Computed values

HISS predicts that Os replacing Si in alpha-quartz silica (net spin 1 μB at charge +1 and 0 μB at charge 0) (remark: the spin is unsure; this method missed its lab check) has a (+/0) charge transition level above the VBM of 3.62 eV and a (+/0) charge transition level below the CBM of 5.35 eV. G0W0 from r2SCAN + r2SCAN relaxation energies gives interstitial Cu in ceria (CeO2) [Fm-3m] (remark: a lower state may be missing; less sure for a partly filled d or f shell; r2SCAN misplaces the host's 4f levels; the host's gap may be too narrow; not converged with the cell's size; not checked against measurements) a (3+/2+) charge transition level above the VBM of 0.59 eV and a (2+/+) charge transition level above the VBM of 1.36 eV. r2SCAN+rVV10 gives Al on Ga's site in free-standing monolayer GaS (remark: the carrier is lower when delocalised; such values missed their lab check) a (2+/+) charge transition level above the VBM of -1.10 eV, a (2+/+) charge transition level below the CBM of 3.91 eV and an ε(+2/+1) − E_vac of -7.60 eV. DFT-r2SCAN predicts that the complex formed by substitutional Al and substitutional In in diamond cubic silicon (in its lowest form at each charge) has a (0/−) charge transition level above the VBM of 0.40 eV, a pressure coefficient of ε(0/-1) − EV of -3 meV/GPa and a pressure dependence of the (0/-1) level depth below EC, d(EC − ET)/dP of -15 meV/GPa. DFT-r2SCAN predicts that interstitial oxygen in amorphous indium gallium zinc oxide (In:Ga:Zn = 1:1:2) (at a site where it rests at charge 0 as a peroxide ion, with O bonded to Ga at 2.13 Å, Zn at 2.16 Å, In at 2.22 Å, and O bonded to Ga at 1.91 Å, Zn at 2.10 Å, Zn at 2.11 Å) (remark: a learned potential made the glass; not checked against measurements, and a related check on crystals missed; one site in one model; includes a lasting rearrangement of the glass) has a (0/2−) charge transition level above the VBM of 0.66 eV. DFT-HSE06 gives a N interstitial in zinc-blende GeSi (remark: a lower state may be missing; this method missed its lab check) a (+/0) charge transition level above the VBM of 0.35 eV, a (+/0) charge transition level below the CBM of 0.74 eV, a (0/−) charge transition level above the VBM of 0.62 eV and a (0/−) charge transition level below the CBM of 0.47 eV. DFT-HSE06 predicts that B replacing Ba in tetragonal perovskite barium titanate (remark: the perfect host is probably unstable at 0 K; the host's gap is unsure; this method missed its lab check) has a (+/0) charge transition level above the VBM of 3.34 eV and a (+/0) charge transition level below the CBM of 0.03 eV. r2SCAN with HSE06 band edges gives W replacing Ta in B-tantalum pentoxide [C2/c, monoclinic] (remark: spin-orbit coupling matters here, and is left out; less sure for a partly filled d or f shell; the host's gap is unsure) a (+/0) charge transition level above the VBM of 3.63 eV and a (+/0) charge transition level below the CBM of 1.11 eV. DFT-r2SCAN gives substitutional N at the O site in amorphous InGaZnO4 (at an O site originally bonded to Ga at 1.90 Å, Zn at 2.13 Å, In at 2.18 Å, In at 2.25 Å) (remark: a learned potential made the glass; not checked against measurements, and a related check on crystals missed; one site in one model) a (+/−) charge transition level above the VBM of 0.69 eV. DFT-r2SCAN gives Nb replacing Zr in monoclinic zirconia (in its lowest form at each charge) (remark: not checked against measurements) a (0/−) charge transition level above the VBM of 3.71 eV, a pressure coefficient of ε(0/-1) − EV of 24 meV/GPa and a pressure dependence of the (0/-1) level depth below EC, d(EC − ET)/dP of -23 meV/GPa. DD-r2SCAN predicts that As replacing Al in wurtzite aluminum nitride (in its lowest form at each charge) (remark: not checked against measurements) has a (2+/0) charge transition level above the VBM of 3.85 eV, a pressure coefficient of ε(+2/0) − EV of 20 meV/GPa and a pressure dependence of the (+2/0) level depth below EC, d(EC − ET)/dP of 23 meV/GPa. DFT-HSE06 predicts that Cl-substitutional C in freestanding ML BiOCl (remark: one charge is never the lowest in HSE06 (negative U); such values missed their lab check) has a (−/2−) charge transition level above the VBM of 2.50 eV, a (−/2−) charge transition level below the CBM of 1.26 eV and an ε(-1/-2) − E_vac of -5.67 eV. DD-RSH-CAM predicts that a Ti interstitial in monoclinic arsenic triselenide [P2_1/c, monoclinic] (remark: a lower state may be missing; less sure for a partly filled d or f shell; a charge may not be stable; this method missed its lab check) has a (0/−) charge transition level above the VBM of 1.60 eV, a (0/−) charge transition level below the CBM of 0.59 eV, a (−/2−) charge transition level above the VBM of 1.81 eV and a (−/2−) charge transition level below the CBM of 0.38 eV. DFT-HSE06 predicts that Cr replacing Ga in wurtzite gallium nitride [P6_3mc, hexagonal] (remark: less sure for a partly filled d or f shell; the host's gap may be too narrow; this method missed its lab check) has a (+/0) charge transition level above the VBM of 2.02 eV, a (+/0) charge transition level below the CBM of 1.19 eV, a (0/−) charge transition level above the VBM of 2.99 eV and a (0/−) charge transition level below the CBM of 0.22 eV. G0W0 from r2SCAN + r2SCAN relaxation energies gives Gd replacing C in 4H-silicon carbide [P6_3mc, hexagonal] (on the 2a site with 4 Si neighbours at a mean 1.89 Å) (remark: a charge may not be stable; the host's gap may be too narrow; not converged with the cell's size; not checked against measurements; 4f levels left out) a (0/−) charge transition level above the VBM of 2.67 eV. DD-r2SCAN predicts that the complex formed by Mg replacing Al and a H interstitial in α-alumina [R-3c, rhombohedral] (in its lowest form at each charge) (remark: the pair may not be bound; not checked against measurements) has a (0/2−) charge transition level above the VBM of 7.19 eV, a pressure coefficient of ε(0/-2) − EV of 13 meV/GPa and a pressure dependence of the (0/-2) level depth below EC, d(EC − ET)/dP of 37 meV/GPa.